Simulation summary

r2SCAN+rVV10 gives the (101) surface of ruthenium gallium phosphide Ru2GaP (space group P2_1) a work function of 5.06 eV. r²SCAN predicts that the Zr3InC2Bi(001) surface (space group P2_1/m) has a work function of 4.39 eV. r²SCAN predicts that the (0001) surface of Ni9Ir2Zn intermetallic (space group P-3m1) has a work function of 5.08 eV. r2SCAN+rVV10 predicts that the Zr2N2Te(01-11) surface (space group P-3m1) has a work function of 4.49 eV. r²SCAN gives the (10-11) surface of gallium rhenium oxide GaRe2O6 (space group P-31m) a work function of 5.39 eV. r2SCAN+rVV10 gives the (111) surface of nickel iridium antimonide NiIrSb2 (space group Pnnm) (nonmagnetic calculation) a work function of 4.73 eV. r²SCAN predicts that the (11-20) surface of ZrZnPb intermetallic (space group P6_3/mmc) has a work function of 4.00 eV. r2SCAN+rVV10 gives the (21-34) surface of Mg3In4 intermetallic (space group R-3) a work function of 3.86 eV. r²SCAN predicts that the Heusler Pd2TiSn(110) surface has a work function of 4.42 eV. r²SCAN gives the C15 Laves phase CeIr2(110) surface a work function of 3.99 eV. r2SCAN+rVV10 predicts that the (001) surface of KBa5PtBi2 (space group Immm) has a work function of 2.18 eV. r²SCAN gives the (150) surface of VMo2B4 (space group Immm) a work function of 4.69 eV. r²SCAN gives the (110) surface of MnGa2 intermetallic (space group P-1) a work function of 4.44 eV. r²SCAN predicts that the (011) surface of thorium manganese boride ThMnB2 (space group Pnma) has a work function of 2.64 eV. r²SCAN gives the (110) surface of NiBe intermetallic (space group Pm-3m) a work function of 5.22 eV. r²SCAN gives the (210) surface of LiPd2Si (space group Fm-3m) a work function of 3.85 eV. r²SCAN gives the (101) surface of TaGaAl2 intermetallic (space group I4/mmm) a work function of 4.51 eV. r²SCAN predicts that the (20-1) surface of hafnium vanadium silicide Hf2V2Si3 (space group P2_1/c) has a work function of 4.22 eV. r²SCAN predicts that the (105) surface of yttrium bismuth oxide Y2BiO2 (space group I4/mmm) has a work function of 3.70 eV. r²SCAN predicts that the (041) surface of YRuSi2 (space group Cmcm) has a work function of 4.39 eV. r²SCAN predicts that the (001) surface of Zr6Pd2Ag intermetallic (space group I4/mmm) has a work function of 4.11 eV. r²SCAN gives the (201) surface of titanium osmium germanide Ti4Os5Ge (space group C2/m) a work function of 4.27 eV. r²SCAN gives the (10-11) surface of MnFe6Co intermetallic (space group R-3m) a work function of 3.94 eV. r²SCAN predicts that the (100) surface of Ni2MnGa intermetallic (space group I4/mmm) has a work function of 4.55 eV. r²SCAN gives the (210) surface of TiCr2 (space group Fd-3m) (no spin) a work function of 3.87 eV. r²SCAN gives the (001) surface of yttrium bismuth nitride Y7BiN7 (space group P4/mmm) a work function of 3.78 eV. r²SCAN predicts that the (231) surface of Pd4Pb intermetallic (space group I4/m) has a work function of 4.63 eV. r2SCAN+rVV10 predicts that the (111) surface of tin telluride SnTe5 (space group P2/m) has a work function of 4.80 eV. GGA-PBEsol predicts that the (130) surface of Ti3Al6Ge (space group Cmmm) has a work function of 4.29 eV. r²SCAN predicts that the L10 PtHg(100) surface has a work function of 4.40 eV. r²SCAN gives the Hf4AsN4Te(100) surface (space group Pmma) a work function of 4.64 eV. r²SCAN predicts that the D022 HfGa3(101) surface (space group I4/mmm) has a work function of 4.47 eV.